{"compound": "rhombohedral InAlN2", "space_group": "R3m, no. 160", "system": "at a pressure of 1.5 GPa", "method": "WC", "V/N [Å³/atom]": 13.0}
{"compound": "hexagonal boron monoarsenide (BAs)", "space_group": "P6_3/mmc, no. 194", "method": "GFN1-xTB (tight binding)", "arithmetic mean of the Voigt and Reuss shear moduli [GPa]": 40.20, "Young's modulus (Voigt–Reuss–Hill average) [GPa]": 102.3, "c11 [GPa]": 402.2, "c12 [GPa]": 156.6, "c13 [GPa]": 0.21, "c33 [GPa]": 24.68, "measured": "BAs (cubic, F-43m): shear modulus = 128 GPa, Young's modulus = 388 GPa (single crystal)"}
{"compound": "rhombohedral In3Ga2PSb4", "space_group": "R3m, no. 160", "method": "PET-OMAD-S (machine-learned potential)", "arithmetic mean of the Voigt and Reuss shear moduli [GPa]": 22.84, "Young's modulus (Voigt–Reuss–Hill average) [GPa]": 58.81, "c11 [GPa]": 79.48, "c12 [GPa]": 29.42, "c13 [GPa]": 26.14, "c33 [GPa]": 92.79}
{"compound": "Ca2ZrTiO4S2", "space_group": "I4mm", "method": "PBE", "remark": "doubtful", "hole effective mass (harmonic mean over directions) [m_0]": 1.017}
{"compound": "Ru2Co3Si10", "space_group": "I4/mmm", "method": "PET-OMat-S (machine-learned potential)", "lowest optical phonon frequency at Γ (imaginary shown as negative) [cm^-1]": 82.85}
{"compound": "rhombohedral GaB4N5", "space_group": "R3m, no. 160", "method": "GFN1-xTB (tight binding)", "remark": "without LO-TO splitting", "ω_max(Γ) [cm^-1]": 1137}
{"compound": "monoclinic MgCd3Te4", "space_group": "Cm, no. 8", "system": "ordered, space group Cm, 46% unlike pairs", "method": "PET-OMat-S (machine-learned potential)", "V/N [Å³/atom]": 35.9}
{"compound": "zinc-blende ZnSe", "system": "-1% isotropic strain within the (001) plane", "method": "GW (G0W0 from PBE)", "calculated minimum direct energy gap [eV]": 2.375, "measured": "unstrained ZnSe (F-43m): band gap = 2.8 eV (0 K)"}
{"compound": "TiW2MoS8", "space_group": "P3m1", "system": "-3% uniaxial strain along [11-20]", "method": "optB88-vdW", "strain energy per atom [meV per atom]": 10.80, "tension-positive uniaxial stress [GPa]": -6.504}
{"compound": "FeTaO4", "space_group": "F222", "system": "+1.6% uniaxial strain along [100]", "method": "mBJ", "magnetic moment [μB/atom]": 0.00}
{"compound": "cubic Cu4SnN4", "space_group": "P-43m, no. 215", "method": "PET-OMat-S (machine-learned potential)", "E_f [eV per atom]": 0.70}
{"compound": "trigonal iridium ditelluride", "method": "PBE+D3(BJ)", "D(E) averaged from about 0.2 eV below to about 0.2 eV above E_F [states/eV per atom]": 0.569, "⟨v_F⟩ [10⁵ m/s]": 6.054}